First-principles data

At the r²SCAN+U level, V2HfO6 [#8] shows a C46 of 5.5 GPa.